monoclinic SnHf₃O₈ (P2, monoclinic) by DFT-PBEsol => atomic volume 12 A^3/atom
rock-salt LiF, (001) face, d_slab = 9.8 Å by PBE+D3(BJ) => ionisation energy 7.8 eV; vs expt.: LiF (Fm-3m): ionisation energy 12.3 eV (approximate; called work function, vacuum level to valence band top)
6H-ZnS, (101̄0) face, d_slab = 4.4 Å by DFT-r2SCAN => calculated band gap 1.1 eV; vs expt.: bulk ZnS (6H, P63mc): band gap 3.84 eV
NaCl-type SnSe, (001) face, d_slab = 6.0 Å by DFT (LDA) (remark: doubtful: it includes the strain energy of another functional's geometry) => surface energy 0.2 J m⁻²
W3GeSi5 (Fmm2), (100) surface, 9.1 Å film by DFT-PBEsol => average nearest-neighbor distance 2.523 Å, distance between the top and bottom atomic planes of the slab 7.319 Å, minimum distance between any two atoms 2.489 Å
wurtzite AlAs (P63mc) by DFT-r2SCAN => ΔEf -0.6 eV atom⁻¹; vs expt.: AlAs (F-43m): formation enthalpy -27.8 kcal/mol (298 K)
monoclinic ordered Ga₀.₈₇₅Al₀.₁₂₅As (Cm, monoclinic), neutral gallium monovacancy (site 4 of 5), cell size N_atoms = 32 by DFT-PBE => mean outward relaxation of the nearest neighbours around the defect -0.176 Å, maximum host-atom displacement 0.235 Å
tetragonal PbTiO₃, neutral titanium self-interstitial, relative to the pure elements, supercell of 30 atoms by DFT-r2SCAN (remark: doubtful: it includes the strain energy of another functional's geometry) => ΔEf 0.6 eV
trigonal Ga₂AlPAs₂ (P3m1, trigonal) by PET-OMAD-S (machine-learned potential) (remark: without LO-TO splitting) => maximum zone-center phonon frequency (no LO-TO splitting) 418 1/cm
hcp Rh, (0001) face, d_slab = 6.6 Å by DFT-PBE => surface energy 2.0 J m⁻²
SiO2 (Pna21), (100) surface, 10.3 Å film by LAK (remark: doubtful: it includes the strain energy of another functional's geometry) => surface energy 2.2 J m⁻²; vs expt.: SiO2 (phase not stated): mean surface energy 0.287 J/m² (surface free energy in vacuo)
vacancy-ordered double perovskite Cs2SnCl6 (Fm-3m), (110) surface, 14.6 Å film by DFT-PBEsol => ionisation energy 7.2 eV